vdW-DF gives the V_{Ag}^× defect in AgCo2Sc5 (Fmmm) (32-atom supercell) a density of states within about 0.4 eV of the Fermi energy of 1.066 states/eV per atom.
GAM predicts that the O_{i}^× defect in InPd14Mg (P4/mmm) (32-atom supercell) has a density of states within about 0.4 eV of the Fermi energy of 1.207 states/eV per atom.
r²SCAN predicts that the Sr_{Hf} defect in Hf2Ge (I4/mcm) (site fraction 1/16) has a density of states within about 0.4 eV of the Fermi energy of 0.536 states/eV per atom.
SOGGA predicts that Al2MoNi3B4 (Cm) has a density of states within about 0.4 eV of the Fermi energy of 0.327 states/eV per atom and an energy relative to the composition-weighted average of Ni2AlB2 and Mo2AlB2 in their Cmmm forms of 64.94 meV per atom.
vdW-DF-cx predicts that K substituting for Sr (12-fold site) in Sr3In11 (C2/m) (1 in 6) has a density of states within about 0.4 eV of the Fermi energy of 0.386 states/eV per atom.
r²SCAN predicts that the B_{C} defect (6-fold site) in Al8C3N4 (R-3m) (doped with 11.1% boron) has a density of states within about 0.4 eV of the Fermi energy of 0.072 states/eV per atom.
DFT-LDA gives Pd substituting for Au (site 3 of 3) in La2Au4CuGa3 (P-4m2) (25% Pd) a density of states within about 0.4 eV of the Fermi energy of 0.573 states/eV per atom.
r²SCAN+SOC predicts that the Mo_{W} defect in W2VCN2 (P-6m2) (site fraction 1/8) has a density of states within about 0.4 eV of the Fermi energy of 0.335 states/eV per atom.